Compound	Space group	System	Functional	Remark	Result
B20 CoSi	-	Co-site Cu	DFT (PBEsol)	not checked against measurements	relaxation volume 2.6 Å³; slope of the formation energy with tensile biaxial strain in the (001) plane -47 meV/%; slope of the formation energy with tensile strain under uniaxial stress along [100] -17 meV/%
a 3-layer stack of MoS2 in AbA CaC AbA stacking	-	sites lettered from the bottom, anions in capitals, in an applied vertical field D/ε0, positive upward, atoms held fixed	r2SCAN+rVV10	not checked against measurements	out-of-plane electronic polarizability per area over ε0 (slope of the potential step against the field) 15.40 Å
ZrN	Fm-3m	Cl migration by the interstitial mechanism, at rest Cl takes a site of N and pushes that atom out, under 1 bar of Cl2, as if the solution stayed dilute and no compound formed	RPBE + harmonic transition-state theory on rescaled r2SCAN geometries and vibrations	not checked against measurements; the small cell strains the interstitial, raising its energy; the small cell strains the saddle, raising its energy	log10 of the permeability in atoms/(m s) (100 °C) -99.1; log10 of the permeability in atoms/(m s) (400 °C) -47.2; log10 of the permeability in atoms/(m s) (800 °C) -23.0
TiNF3* → TiF3* + N* on TiN(100) (N/Ti-terminated)	-	-	r2SCAN+rVV10//rev-vdW-DF2	the same calculation in rev-vdW-DF2 missed its lab check; the saddle has no imaginary mode on a rigid slab; the top lies below the separated reactants or products	activation barrier from the adsorbed reactant 2.98 eV
non-crystalline Al2O3 with 7.2 surface OH groups per square nanometer	-	reaction O-H* + GaCl3 → O-GaCl2* + HCl, 1.11 nm² cell, gas at 10 Pa	transition-state theory on optB88-vdW//r2SCAN+rVV10	r2SCAN+rVV10 missed its lab check on sticking probabilities; includes a surface proton's move; one patch of a glass that a learned potential made; other bonds change too; the saddle covers only part of the step; the slab has a lower form; with estimated vibrations	log10 of the net rate per site in s⁻¹, ignoring competing reactions (150 °C) -3.0; log10 of the net rate per site in s⁻¹, ignoring competing reactions (250 °C) -0.2; log10 of the net rate per site in s⁻¹, ignoring competing reactions (350 °C) 1.7; log10 of the net rate per site in s⁻¹, ignoring competing reactions (450 °C) 2.9
clean W(110)	-	reaction Hf(NMe2)4 → C8H23HfN4* + H* (by C-H scission; Hf(NMe2)4 = tetrakis(dimethylamido)hafnium) at a full inhibitor layer of (dimethylamino)trimethylsilane (bound by SiMe3(NMe2) → SiC5H14N* + ½ H2; 2.0 per nm²), less one molecule per cell,, 1.48 nm² cell	rev-vdW-DF2//r2SCAN+rVV10	not checked against measurements	reaction energy (from the separated reactants to the adsorbed products) -2.21 eV
Rh2Si	Pnma	(110) top surface, current in that plane and perpendicular to [1-10], single crystal with fully diffuse surfaces	r2SCAN + a Boltzmann size-effect model	not checked against measurements; its bulk resistivity comes from a calculation that missed its lab check	thin-film resistivity at 295 K (5 nm thick) 51.4 μΩ cm; thin-film resistivity at 295 K (10 nm thick) 46.6 μΩ cm; thin-film resistivity at 295 K (20 nm thick) 44.3 μΩ cm
4H-SiC(0001) with all surface Si atoms passivated by one OH each	-	etch step (*C)3Si(OH) + HF(g) + H2O(g) → (*C)2SiF(OH) + *CH + H2O(g) (HF breaking the Si-C back bond, with H2O as the proton's relay), 0.98 nm² cell	HSE06-D3(BJ)//r2SCAN+rVV10	not checked against measurements; on the hexagonally stacked one of this polytype's two terraces	co-adsorption energy of both molecules before reaction (negative if bound) -0.95 eV; reaction energy (from the separated reactants to the separated products) 1.76 eV; reaction energy (from the separated reactants to the separated products, at the best site found) 1.55 eV; reaction energy (from the separated reactants to the adsorbed products, before desorption) 1.35 eV
amorphous InGaZnO4 quenched at 3 K/ps	-	Zn atom (bonded to 4 O at 1.88 to 2.36 Å), defect-free, quenched sample 3	HSE06 on r2SCAN geometries	such values missed their lab check; a learned potential made the glass	quadrupole coupling C_Q of ⁶⁷Zn 39.9 MHz
reaction of [WO2(HPO4)(OH)2(H2O)]²⁻ with H3PO4 in water to give [WO2(HPO4)(H2PO4)(OH)(H2O)]²⁻ and H2O	-	ligand, in any protonation state: phosphate	ωB97M-V/SMD//B3LYP-D4 with no outer waters	not checked against measurements, and ωB97M-V/SMD's mean absolute error on binding constants is 8.1 log units	log10 of the equilibrium constant at 25 °C 9.3; standard Gibbs energy of reaction at 25 °C -53.0 kJ/mol
polar orthorhombic HfO2 (space group 29) with cation-site In at 12.5% and compensating O vacancies on 3.12% of the O sublattice	-	stress-free, one quasi-random Hf28In4O62 cell, uniform polarization reversal with oxygen crossing the cation planes, through Pbcm	DFT (r2SCAN)	the same calculation in r2SCAN+rVV10 missed its lab check; real films switch at far lower fields	intrinsic coercive field from the path's steepest slope (forward) 17.6 MV/cm; intrinsic coercive field from the path's steepest slope (backward) 17.9 MV/cm
tantalum adatom layer on the aluminum-terminated Al3Ta(110) surface	-	1.4 nm² cell	r2SCAN+rVV10//rev-vdW-DF2	not checked against measurements; lies above a mixture of thinner and denser layers in rev-vdW-DF2	mean formation energy per adsorbate (15.8 per nm², against Ta(s)) 0.77 eV
Ir	Fm-3m	Ir self-interstitial, Ir-Ir dumbbell on Ir's site, oriented about ⟨100⟩	DFT (PBEsol)	not checked against measurements	formation energy 9.04 eV
zircon-type HfSiO4	-	Hf-site Ge, charge -1, spin 1/2, about C2v symmetry, nucleus: Hf with 8 O at 2.10 to 2.26 Å, 6.59 Å from the atom with the most spin, mean of 4 alike	r2SCAN on HSE06 geometries	this charge is never the stable one	net spin on the atom (in its Voronoi cell) 0.001 electrons
Cl-covered Ge(111)	-	reaction SiH3(g) + Cl* → SiH3Cl(g) (abstraction by a radical) at a surface Ge atom, 1.25 nm² cell	r2SCAN+rVV10	-	zero-point correction to the activation barrier (from the adsorbed state) -0.01 eV; zero-point correction to the transition-state energy (relative to the separated reactants) 0.01 eV; zero-point correction to the adsorption energy before reaction 0.03 eV; zero-point correction to the reaction energy (from the separated reactants to the separated products) 0.10 eV
F_O in amorphous Ga-Zn oxide (Ga:Zn = 5:1)	-	charge +1, as a fluoride ion, with F bonded to Ga at 1.90 Å, Ga at 1.95 Å, Zn at 2.44 Å	DFT (r2SCAN)	a learned potential made the glass	highest harmonic wavenumber of the defect's atoms, with the host held 498 cm-1; Bader charge of that F -0.80 e
atomic H adsorbed on dried amorphous SiO2, with strained, exposed Si and 1.4 free OH per nm²	-	coverage 0.69 per nm²	rev-vdW-DF2//r2SCAN+rVV10	the same calculation in r2SCAN+rVV10 missed its lab check; one small patch, and a learned potential made the glass; the surface is metastable, as it has a lower form; a bond of the surface opens	adsorption energy (negative if bound) -1.57 eV; adsorption energy (against half a free H2 molecule) 0.86 eV
H atom transfer from adsorbed N(CH3)3 to the Al-terminated Al3Ti(110) surface, leaving CH3N(CH2)CH3*	-	-	optB88-vdW//rev-vdW-DF2	the same calculation in rev-vdW-DF2 missed its lab check	activation barrier from the adsorbed reactant 1.63 eV; energy of the transition state relative to the gas-phase reactant 0.53 eV
the gas-phase dissociative electron attachment e⁻ + GeMe3(CF3) → GeMe3⁻ + CF3	-	-	PBE0-D3(BJ)//ωB97X-D3(BJ)	not checked against measurements	thermochemical threshold energy at 0 K 2.27 eV
pre-reactive complex for the silylation reaction YCl3 + SiH4 → Y(SiH3)Cl2 + HCl in the gas phase	-	singlet	ωB97M-V//ωB97X-D3(BJ)	not checked against measurements	enthalpy at 298 K relative to the separated reactants -35.4 kJ/mol
In-Ga-Zn oxide (amorphous, 4:1:1 metal atomic ratio)	-	H atom (neighbours Zn at 1.75 Å (which has 3 O), In at 1.90 Å (5 O); nearest O at 2.61 and 2.67 Å) at an O vacancy holding two H (charge 0; as two H on metals; the missing O was bonded to 2 In, 1 Ga and 1 Zn; nearest metals Ga at 2.0 Å, In at 2.4 Å, Zn at 2.4 Å, In at 2.5 Å and In at 3.2 Å)	HSE06 on r2SCAN geometries	such values missed their lab check, which had only other elements; a learned potential made the glass	quadrupole coupling C_Q of ²H 0.068 MHz; field-gradient asymmetry η 0.07
3C-SiC (F-43m) with As on 0.926% of the Si sites (4.5×10²⁰ cm⁻³)	-	periodic array of neutral dopants, at the undoped r2SCAN lattice, no spin-orbit coupling	TASK on r2SCAN geometries	the same calculation in HSE06 missed its lab check	optical effective mass (undoped host with as many electrons in rigid bands) 0.308 m_e; unscreened plasma energy (undoped host with as many electrons in rigid bands) 1.42 eV
the third transition state in the aqueous cleavage of the Si-N bond of Si(NHSiH3)2F-NHSiH3 (a cluster model of silicon nitride) by acid hydrolysis with H3O⁺	-	3 further explicit waters, etchant at 1 mol/L, associative path; at this point: H transfer	ωB97M-V/SMD//B3LYP-D4	-	Si-N Wiberg bond order (bond to the leaving group) 0.62; intrinsic atomic orbital charge on the central Si 1.80 e; intrinsic atomic orbital charge on the leaving N -1.06 e
ReCl3 + Cl⁺ + 2e⁻ channel in the electron ionization of gas-phase ReCl4	-	-	ωB97M-V//ωB97X-D3(BJ)	not checked against measurements	thermochemical threshold energy at 0 K 16.18 eV
near-interface regular oxygen atom, a-Al2O3 on a-In3GaZn2O8	-	3.2 Å into the amorphous Al2O3 from interface 2, total charge +1, reaction: O-H → H on another O, sought towards the channel's middle	hybrid DFT (HSE06)	one path at one site in one model; the bonds that change differ from those named; not checked against measurements	forward barrier 1.07 eV
reaction tmeda* → CH3N(CH2)CH2CH2N(CH3)CH3* + H* on Si-terminated CoSi2(111)	-	tmeda: tetramethylethylenediamine	optB88-vdW//rev-vdW-DF2	the same calculation in rev-vdW-DF2 missed its lab check	activation barrier from the adsorbed reactant 1.32 eV; energy of the transition state relative to the gas-phase reactant -0.38 eV
gaseous AlCl2(OMe)	-	name: dichloro(methoxo)aluminium	r2SCAN-D4//ωB97X-D3(BJ)	not checked against measurements	vertical ionization energy 10.49 eV; adiabatic ionization energy 9.96 eV; adiabatic electron affinity 1.05 eV; anion vertical detachment energy 2.53 eV
individual palladium atom adsorbed on Si(111) whose outermost atoms are each terminated by one hydrogen atom	-	including any reaction with the surface	r2SCAN+rVV10	this method missed its lab check; it reacts with the surface, and a lower structure may well be missing	binding energy against the free atom (positive if bound) 3.53 eV
pristine β-Si3N4(0001)	-	etch step CH2F2(g) → CH2F (on 1 N) + F (on 1 Si) (CH2F2 breaking its C-F bond), 1.50 nm² cell	r2SCAN+rVV10	not checked against measurements; the surface is metastable, as it has a lower form	adsorption energy before reaction (negative if bound) -1.14 eV; reaction energy (from the separated reactants to the product) -3.44 eV
clean Co(0001)	-	P atom (in PH2; bonded to 2 H, and to 3 Co of the surface) of reacted PH3 (split into PH2 (on Co) and H (on Co)), coverage 1.19 per nm²	r2SCAN+rVV10	other products may be lower	shortest bond length P-H 1.41 Å; longest bond length P-H 1.60 Å; shortest bond length P-Co (to the surface) 2.15 Å; longest bond length P-Co (to the surface) 2.18 Å; height above the adsorbate-free surface's top heavy atom 1.7 Å
B + Cr system (two neutral atoms in free space)	-	lowest electronic state found, spin-unrestricted	scalar-relativistic r2SCAN	spin-contaminated, so the true ground state's may differ	net number of unpaired spins (1.5 Å apart) 3
amorphous In-Ga-Zn oxide (In:Ga:Zn = 2:1:1)	-	In atom (with a share of the trapped electrons; neighbours O at 2.16, 2.18, 2.22 and 2.26 Å; nearest metal In at 2.80 Å; 3.87 Å from the defect) at interstitial H (charge -1; as a hydroxyl; nearest metals In at 2.6 Å, In at 2.7 Å, Zn at 2.8 Å, Ga at 2.8 Å and Zn at 3.2 Å)	DFT (r2SCAN)	not checked against measurements; a learned potential made the glass; it may ionize in a larger cell; metals trap two of the electrons, and in HSE06 such forms are almost never as stable as charge +1; without the cell's charged background, about 0.2 eV higher per unit of positive charge; with the core hole its sign may differ	initial-state In 1s binding-energy shift (relative to its element's mean in the defect-free film) -0.07 eV; initial-state In 1s binding-energy shift (relative to the same atom without the defect) -0.17 eV